PBEsol on r²SCAN+rVV10 geometries run on rutile-based superlattice of TiO₂ and GeO₂ layered parallel to the (101) plane, 2 + 2 cation layers per period, relaxed at zero stress, P21/c, referred to the ideal rutile unit cell axes (remark: not checked against measurements) finished: ⟨Z*aa⟩ of Ti = 5.43 e, mean Born effective charge Z*bb of Ti = 5.86 e, mean Z*cc(Ti) = 5.97 e, ⟨Z*aa⟩ of Ge = 4.43 e, mean Born effective charge Z*bb of Ge = 4.32 e, mean Z*cc(Ge) = 5.32 e